Calculated properties

At the harmonic transition-state theory on RPBE//rev-vdW-DF2 level, the elementary step cyclo[C(CCH)CCHCHCHCH]* → cyclo[CCCHCHCHCH]* + CHC* over Ru(10-15) shows a log10 kf(200 °C) in s⁻¹ of -0.3, a log10 kf(300 °C) in s⁻¹ of 2.1, a log10 kf(400 °C) in s⁻¹ of 3.8 and a log10 of the reverse rate coefficient in s⁻¹ per surface site at 300 °C, for unit coverages of the reacting species of -0.7. According to harmonic transition-state theory on rev-vdW-DF2, the elementary step MoO2F* → MoO2* + F* on Si-covered Mo(110) with 16.9 preadsorbed Si atoms per nm² (surface cell area 1.12 nm²) (remark: this method missed its lab check on clean surfaces' barriers; the surface itself rearranges; the layer rearranges into a higher form than its reference, and a lower one may exist; an adsorbed state may be short-lived; the barrier may be too high, as the path starts above the reactants' lowest state) has a log10 kf(200 °C) in s⁻¹ of 6.3, a log10 kf(300 °C) in s⁻¹ of 7.5 and a log10 kf(400 °C) in s⁻¹ of 8.3.